Simulation summary

a-SiO2 slab with 4.1 surface OH per nm², HfCl4 adsorbed on a full inhibitor layer of pivalic acid (bound by tBuCOOH + OH* → C5H9O2* + H2O; 2.8 per nm²), less one molecule per cell,, 1.45 nm² cell, gas at 10 Pa / transition-state theory on ωB97M-V//r2SCAN+rVV10 (remark: not checked against measurements; one patch of a glass that a learned potential made; the slab has a lower form; with estimated vibrations) / log10 θeq of the intact molecule at 250 °C, neglecting reactions: -1.0